DFT results

Within RPBE, the (111) surface of IrSbSc (#216) is found to have an adsorption energy of OH by RPBE of -1.33 eV.